DFT results

precursor complex of the gas-phase O-atom transfer RhCl(PF3)2 + N2O → RhOCl(PF3)2 + N2, 2S+1 = 1
functional: r2SCAN-D4//ωB97X-D3(BJ)
remark: not checked against measurements
ΔH_298 with respect to the isolated reactants: -48.9 kJ mol⁻¹

intermediate complex in the ligand exchange YCl3 + SiH2Cl2 → YHCl2 + SiHCl3 in the gas phase, singlet, with both the reactant and the product bonds
functional: PBE0-D3(BJ)//ωB97X-D3(BJ)
remark: not checked against measurements
ΔH_298 with respect to the isolated reactants: 31.3 kJ mol⁻¹

reactant-side complex (gas-phase insertion, RuF5 + SiCl2 → Ru(SiCl2F)F4), quartet state
functional: PW6B95-D3(BJ)//ωB97X-D3(BJ)
remark: not checked against measurements
ΔH_298 with respect to the isolated reactants: -157.6 kJ mol⁻¹

reactant complex of the gas-phase abstraction Ir(EtCp)(CO)2 + H → Ir(cyclo[C(CHCH3)CHCHCHCH])(CO)2 + H2, doublet state
functional: ωB97M-V//ωB97X-D3(BJ)
remark: not checked against measurements
ΔH_298 with respect to the isolated reactants: -106.8 kJ mol⁻¹

product complex of the gas-phase ligand exchange Al(CH3)2Cl + Al(N(CH3)2)3 → Al(N(CH3)2)(CH3)2 + Al(N(CH3)2)2Cl, 2S+1 = 1
functional: r2SCAN-D4//ωB97X-D3(BJ)
remark: not checked against measurements
ΔH_298 with respect to the isolated reactants: -242.9 kJ mol⁻¹

reactant adduct in the vapor-phase protolysis step MoO(CH3O)2Cl2 + CH3OH → MoO(CH3O)3Cl + HCl, 2S+1 = 1
functional: ωB97M-V//ωB97X-D3(BJ)
remark: not checked against measurements
ΔH_298 with respect to the isolated reactants: -50.1 kJ mol⁻¹

pre-reactive complex for gas-phase ligand exchange between MoF5 and BCl3 to form MoClF4 and BCl2F, doublet state
functional: ωB97M-V//ωB97X-D3(BJ)
remark: not checked against measurements
ΔH_298 with respect to the isolated reactants: -16.9 kJ mol⁻¹

reactant complex of the gas-phase abstraction Nb((CH3)3CN)(N(CH3)2)3 + CH3 → Nb(CH3C(CH2)(CH3)N)(N(CH3)2)3 + CH4, doublet state
functional: ωB97M-V//ωB97X-D3(BJ)
remark: not checked against measurements
ΔH_298 with respect to the isolated reactants: -4.0 kJ mol⁻¹